Computed values

| Compound | Symmetry | System | Theory | Remark | Result |
|---|---|---|---|---|---|
| NbO5Ta | #6 | point defect Hf(Ta), site fraction 1/4 | PW91 | doubtful | net μ_spin per cell 0.020 μB; maximum local spin moment 0.003 μB |
| ice VIII (water) | - | point defect N(O), 25% N substitution | vdW-DF-C09 | - | net μ_spin per cell 1 μB; maximum local spin moment 0.718 μB |
| Ge3Hf3N8 | #146 | point defect C(N) (next to 3 Hf), 6.25% C substitution | GGA-PBE | doubtful | net μ_spin per cell 0.998 μB; maximum local spin moment 0.255 μB |
| titanium orthosilicate (TiSiO4) | #5 | point defect Ga(Si), site fraction 1/6 | r²SCAN | doubtful | net μ_spin per cell 0.999 μB |
| Ca2Mg4AsN3 | P1 | La substituting for Ca (5-fold site), 1 in 6 | GGA-PBE | - | net μ_spin per cell 0.926 μB; maximum local spin moment 0.049 μB |
| NaInSe2 | R-3m | Ti substituting for In, 25% Ti | r²SCAN | doubtful | net μ_spin per cell 0.999 μB |
| C8GeSi7 | #160 | point defect N(C) (site 2 of 8), 4.17% N substitution | GGA-PBEsol | doubtful | net μ_spin per cell 0.104 μB; maximum local spin moment 0.005 μB |
| yttrium orthoaluminate (YAlO3) | #155 | point defect Hf(Y), site fraction 1/8 | SCAN | - | net μ_spin per cell 1 μB; maximum local spin moment 0.438 μB |
| HfO8Ti3 | #38 | point defect F(O) (site 5 of 6), 12.5% F substitution | GGA-PBEsol | - | net μ_spin per cell 1 μB; maximum local spin moment 0.329 μB |
| Na2LiGaAs2 | Cmce | Si substituting for As (site 1 of 2), 1 in 8 | BLYP+D3 | doubtful: the moment doesn't fit the electron count, so bands are partly filled on this k-mesh | net μ_spin per cell 0.705 μB; maximum local spin moment 0.266 μB |
| CuAu-ordered InAlAs2 | P-4m2 | neutral As vacancy, 32-atom cell | SCAN | doubtful | net μ_spin per cell 0.474 μB; maximum local spin moment 0.025 μB |
| AlBi2O6Sc | #148 | point defect Pb(Bi), site fraction 1/8 | GGA-PBEsol | - | net μ_spin per cell 0.922 μB; maximum local spin moment 0.167 μB |
| BrClLiNa | #160 | point defect Se(Br), -1.5% (0001) epitaxial strain, dopant fraction 1/7 | GGA-PBEsol | - | net μ_spin per cell 1 μB; maximum local spin moment 0.799 μB |
| hafnium germanate (HfGeO4) | #65 | point defect N(O) (next to 1 Ge and 2 Hf), 12.5% N substitution | AM05 | - | net μ_spin per cell 1 μB; maximum local spin moment 0.499 μB |
| BrFNa2 | #123 | point defect O(Br), site fraction 1/8 | TPSS | - | net μ_spin per cell 1 μB; maximum local spin moment 0.852 μB |
| LiN3Na2O6 | #8 | point defect Va(Na)^{×}, calculated in a cell of 24 atoms | GGA-PBEsol | - | net μ_spin per cell 1 μB; maximum local spin moment 0.205 μB |